Simulation summary

When vanadium (V, which isn't a vacancy) on Si's site next to interstitial F in 4H-SiC in P63mc (4H polytype, charge +1, spin 1/2, on the quasi-cubic site of Si, about C1 symmetry, nucleus: C with 3 Si at 1.87 to 1.88 Å and 1 V at 1.91 Å, 1.91 Å from the atom with the most spin) is calculated with PBEsol on HSE06 geometries, the isotropic ¹³C hyperfine coupling a is -10.3 MHz, the axial ¹³C hyperfine coupling b (A∥ = a + 2b) is -0.87 MHz and the net spin on the atom (in its Voronoi cell) is -0.019 electrons.
We ran DD-PBE0 on HSE06 geometries on nitrogen on a lattice site complexed with nitrogen on a lattice site in diamond (C) (charge +1, spin 1/2, about D3d symmetry, nucleus: C with 4 C at 1.54 Å, 4.36 Å from the atom with the most spin, mean of 6 alike) and found that its isotropic ¹³C hyperfine coupling a is 0.50 MHz, its axial ¹³C hyperfine coupling b (A∥ = a + 2b) is 0.20 MHz and its net spin on the atom (in its Voronoi cell) is 0.000 electrons.